Simulation summary

## non-crystalline HfO<sub>2</sub> bearing 6.7 OH nm⁻², then with Cl in place of OH at 3.3 nm⁻², recoil ejection of Hf from the surface, kick along the outward normal to the Hf atom, which has 5 Hf-O and 2 Hf-Cl bonds to the surface and lies 3.39 Å below the highest atom, 1.19 nm² cell at 0 K, one trajectory after a recoil of 15.57 eV, the departing fragment being the kicked atoms with any ligands that hung on them, less any that have broken away
r2SCAN molecular dynamics results
remark: may be off, as the trajectory didn't conserve energy well; a learned potential made the glass
normal-component kinetic energy of the leaving fragment at 13.3 fs: 13.13 eV
normal-component kinetic energy of the leaving fragment at 28.3 fs: 8.90 eV
normal-component kinetic energy of the leaving fragment at 44.8 fs: 5.79 eV
normal-component kinetic energy of the leaving fragment at 67.3 fs: 3.70 eV
normal-component kinetic energy of the leaving fragment at 95.8 fs: 2.48 eV
normal-component kinetic energy of the leaving fragment at 128.5 fs: 1.89 eV